Q: What does ωB97M-V/SMD//B3LYP-D4 give for the first intermediate in the aqueous cleavage of the Si-P bond of Si(OH)3-PH2 (a cluster model of phosphorus-doped silicon) by F⁻ (3 further explicit waters, etchant at 1 mol/L, associative path; at this point: adduct)?
A: The Si–P(leaving group) Wiberg bond index is 0.83, the q_IAO(central Si) is 1.66 e, the IAO charge on the leaving P is -0.27 e and the WBI(Si–F, new bond) is 0.45.